First-principles data

## AlN(0001), with OH on three in four of the top Al atoms and H2O on the rest, after adsorbing 6.0 HF per nm², 1.00 nm² cell
r²SCAN+rVV10 results
remark: a rebuilt layer, which a real surface needn't reach; from a provisional projection; the polar slab has an unscreened field; the starting surface has a lower form
mean ICOHP of the intact back bonds to Al before the modification (surface N bonded to 1 H of the added atoms): -5.74 eV
mean ICOHP of the intact back bonds to Al after the modification (surface N bonded to 1 H of the added atoms): -5.59 eV